Calculated properties

Task: estimate the DFT (r2SCAN) result for C2Mo3 [No. 167].
Answer: logarithmic average phonon frequency ω_log in r2SCAN 16.6 meV, intrinsic London penetration depth calculated with r²SCAN 70 nm, intrinsic coherence length ξ_0 from r²SCAN 5 nm, spread of SC gap Δ(k) over the FS, r2SCAN 21 % and r2SCAN product λ⟨ω²⟩ of EPC constant and mean square phonon frequency 1330 meV²

Task: estimate the DFT (r2SCAN) result for N8Sc3Ti5 [No. 166].
Answer: logarithmic average phonon frequency ω_log in r2SCAN 34.1 meV, intrinsic London penetration depth calculated with r²SCAN 47 nm, intrinsic coherence length ξ_0 from r²SCAN 134 nm, spread of SC gap Δ(k) over the FS, r2SCAN 61 % and r2SCAN product λ⟨ω²⟩ of EPC constant and mean square phonon frequency 1037 meV²

Q: What does DFT (r2SCAN) give for Heusler GaNi2Zr?
A: The logarithmic average phonon frequency ω_log in r2SCAN is 5.3 meV, the intrinsic London penetration depth calculated with r²SCAN is 78 nm, the intrinsic coherence length ξ_0 from r²SCAN is 14 nm, the spread of SC gap Δ(k) over the FS, r2SCAN is 38 % and the r2SCAN product λ⟨ω²⟩ of EPC constant and mean square phonon frequency is 153 meV².

Q: What does DFT (r2SCAN) give for La3Pd7Ge4 [C2/m]?
A: The logarithmic average phonon frequency ω_log in r2SCAN is 10.1 meV, the intrinsic London penetration depth calculated with r²SCAN is 90 nm, the intrinsic coherence length ξ_0 from r²SCAN is 350 nm and the r2SCAN product λ⟨ω²⟩ of EPC constant and mean square phonon frequency is 81 meV².

Task: estimate the DFT (r2SCAN) result for C2NiTh2 [No. 139].
Answer: logarithmic average phonon frequency ω_log in r2SCAN 29.7 meV and r2SCAN product λ⟨ω²⟩ of EPC constant and mean square phonon frequency 319 meV²

Task: estimate the DFT (r2SCAN) result for PbPd8 [No. 139].
Answer: logarithmic average phonon frequency ω_log in r2SCAN 10.9 meV and r2SCAN product λ⟨ω²⟩ of EPC constant and mean square phonon frequency 48 meV²

Q: What does DFT (r2SCAN) give for La3Rh4Zn4 [No. 71]?
A: The logarithmic average phonon frequency ω_log in r2SCAN is 7.6 meV, the intrinsic London penetration depth calculated with r²SCAN is 72 nm, the intrinsic coherence length ξ_0 from r²SCAN is 262 nm, the spread of SC gap Δ(k) over the FS, r2SCAN is 30 % and the r2SCAN product λ⟨ω²⟩ of EPC constant and mean square phonon frequency is 65 meV².

Q: What does DFT (r2SCAN) give for elemental bismuth [No. 164]?
A: The logarithmic average phonon frequency ω_log in r2SCAN is 4.7 meV and the r2SCAN product λ⟨ω²⟩ of EPC constant and mean square phonon frequency is 8 meV².